Simulation summary

Q: What does r2SCAN give for Th₄PdPt₃ (space group Pmm2)?
A: The interband contribution to ε_2 at 0.5 eV is 60, the interband contribution to ε_2 at 0.75 eV is 38, the interband contribution to ε_2 at 1 eV is 35, the interband contribution to ε_2 at 1.25 eV is 26, the interband contribution to ε_2 at 1.5 eV is 21 and the interband contribution to ε_2 at 2 eV is 14.

Q: What does r2SCAN give for Sc₃MgZr₄ (space group P-1)?
A: The interband contribution to ε_2 at 0.5 eV is 77, the interband contribution to ε_2 at 0.75 eV is 58, the interband contribution to ε_2 at 1 eV is 47, the interband contribution to ε_2 at 1.25 eV is 35, the interband contribution to ε_2 at 1.5 eV is 27 and the interband contribution to ε_2 at 2 eV is 21.

Q: What does r2SCAN give for HfTaCN (space group R3m)?
A: The interband contribution to ε_2 at 3 eV is 3.6 and the interband contribution to ε_2 at 5 eV is 7.3.

Task: estimate the r2SCAN result for BaPdRuO₆ (space group P312).
Answer: interband contribution to ε_2 at 3 eV 4.8 and interband contribution to ε_2 at 5 eV 2.9

Q: What does r2SCAN give for Ti3Si (space group Pmmn)?
A: The interband contribution to ε_2 at 0.5 eV is 79, the interband contribution to ε_2 at 0.75 eV is 50, the interband contribution to ε_2 at 1 eV is 36, the interband contribution to ε_2 at 1.25 eV is 32, the interband contribution to ε_2 at 1.5 eV is 28 and the interband contribution to ε_2 at 2 eV is 24.

Task: estimate the r2SCAN result for MgPd₆Bi (space group P4/mmm).
Answer: interband contribution to ε_2 at 3 eV 12 and interband contribution to ε_2 at 5 eV 5.6

Q: What does r2SCAN give for RuPtAl₂ (space group Fm-3m)?
A: The interband contribution to ε_2 at 3 eV is 9.2 and the interband contribution to ε_2 at 5 eV is 7.6.

Task: estimate the r²SCAN+rVV10 result for La₃BiNTe (space group P2₁/m).
Answer: interband contribution to ε_2 at 3 eV 7.0 and interband contribution to ε_2 at 5 eV 8.5

Q: What does r²SCAN+rVV10 give for Cu₂GeTe₂Se (space group Cmc2₁)?
A: The interband contribution to ε_2 at 0.5 eV is 5.7, the interband contribution to ε_2 at 0.75 eV is 12, the interband contribution to ε_2 at 1 eV is 13, the interband contribution to ε_2 at 1.25 eV is 7.4, the interband contribution to ε_2 at 1.5 eV is 9.6 and the interband contribution to ε_2 at 2 eV is 9.3.

Q: What does r²SCAN+rVV10 give for La2SbTe (space group R-3m)?
A: The interband contribution to ε_2 at 0.5 eV is 0.75, the interband contribution to ε_2 at 0.75 eV is 0.28, the interband contribution to ε_2 at 1 eV is 0.16, the interband contribution to ε_2 at 1.25 eV is 0.29, the interband contribution to ε_2 at 1.5 eV is 0.97 and the interband contribution to ε_2 at 2 eV is 5.0.

Q: What does r2SCAN give for BaAgAl6 (space group P4/mmm)?
A: The interband contribution to ε_2 at 3 eV is 22 and the interband contribution to ε_2 at 5 eV is 3.5.

Task: estimate the r2SCAN result for Ba2CuO4 (space group I4/mmm).
Answer: interband contribution to ε_2 at 3 eV 1.9 and interband contribution to ε_2 at 5 eV 0.19

Task: estimate the r2SCAN result for CaHf₄Rh₅ (space group P4/mmm).
Answer: interband contribution to ε_2 at 0.5 eV 98, interband contribution to ε_2 at 0.75 eV 56, interband contribution to ε_2 at 1 eV 27, interband contribution to ε_2 at 1.25 eV 15, interband contribution to ε_2 at 1.5 eV 14 and interband contribution to ε_2 at 2 eV 9.9

Q: What does r2SCAN give for LaY₂ScSe₄ (space group P2/m)?
A: The interband contribution to ε_2 at 0.5 eV is 12, the interband contribution to ε_2 at 0.75 eV is 4.5, the interband contribution to ε_2 at 1 eV is 3.5, the interband contribution to ε_2 at 1.25 eV is 3.0, the interband contribution to ε_2 at 1.5 eV is 2.6 and the interband contribution to ε_2 at 2 eV is 2.6.

Task: estimate the r2SCAN result for CuGaSe₂ (copper gallium diselenide) (space group P3m1).
Answer: interband contribution to ε_2 at 0.5 eV 2.9, interband contribution to ε_2 at 0.75 eV 2.1, interband contribution to ε_2 at 1 eV 1.4, interband contribution to ε_2 at 1.25 eV 1.8, interband contribution to ε_2 at 1.5 eV 2.1 and interband contribution to ε_2 at 2 eV 3.9

Task: estimate the r²SCAN+rVV10 result for In₃Sb (space group Pmmm).
Answer: interband contribution to ε_2 at 3 eV 9.1 and interband contribution to ε_2 at 5 eV 1.9